DFT results

* trigonal Mn$_{2}$SrBa$_{4}$O$_{9}$ in P321, trigonal: r2SCAN+U shifted to the HSE06 gap refractive index extrapolated to infinite wavelength 2.08, ε$_{∞}$ 4.33, real refractive index (589 nm) 2.15, Δn(λ → ∞) 0.067, double refraction for 589 nm light 0.082, ν$_{d}$ 21
* C5H10 in P21/c: r2SCAN+rVV10 shifted to the HSE06 gap refractive index extrapolated to infinite wavelength 1.59, ε$_{∞}$ 2.53, real refractive index (589 nm) 1.60, Δn(λ → ∞) 0.004, double refraction for 589 nm light 0.004, ν$_{d}$ 72
* rhombohedral Al$_{3}$TlCs$_{2}$F$_{12}$ in R$\bar{3}$m, rhombohedral: r2SCAN shifted to the HSE06 gap with spin–orbit coupling refractive index extrapolated to infinite wavelength 1.52, ε$_{∞}$ 2.32, real refractive index (589 nm) 1.54, Δn(λ → ∞) 0.002, double refraction for 589 nm light 0.003, ν$_{d}$ 57
* TlCo2CrCl8 in R-3: r2SCAN+U+rVV10 shifted to the HSE06 gap refractive index extrapolated to infinite wavelength 1.98, ε$_{∞}$ 3.91, real refractive index (589 nm) 2.05, Δn(λ → ∞) 0.002, double refraction for 589 nm light 0.009, ν$_{d}$ 14
* orthorhombic CuLaCaTe$_{2}$Se in Cmcm, orthorhombic: r2SCAN+rVV10 shifted to the HSE06 gap refractive index extrapolated to infinite wavelength 2.91, ε$_{∞}$ 8.46, real refractive index (589 nm) 3.44, Δn(λ → ∞) 0.026, double refraction for 589 nm light 0.148, direct absorption edge (α = 1 μm⁻¹) 1.79 eV
* tetragonal InCo$_{2}$Ta$_{2}$Sb in I$\bar{4}$2d, tetragonal: r2SCAN shifted to the HSE06 gap refractive index extrapolated to infinite wavelength 4.41, ε$_{∞}$ 19.4, real refractive index (589 nm) 6.04, Δn(λ → ∞) 0.003, double refraction for 589 nm light 0.047, direct absorption edge (α = 1 μm⁻¹) 1.47 eV
* triclinic MoCaON$_{2}$ in P1, triclinic: r2SCAN shifted to the HSE06 gap refractive index extrapolated to infinite wavelength 2.92, ε$_{∞}$ 8.53, real refractive index (589 nm) 3.43, Δn(λ → ∞) 0.268, double refraction for 589 nm light 0.589, direct absorption edge (α = 1 μm⁻¹) 2.08 eV
* triclinic VSbF$_{10}$ in P$\bar{1}$, triclinic: r2SCAN+rVV10 shifted to the HSE06 gap refractive index extrapolated to infinite wavelength 1.56, ε$_{∞}$ 2.43, real refractive index (589 nm) 1.58, Δn(λ → ∞) 0.077, double refraction for 589 nm light 0.085, ν$_{d}$ 35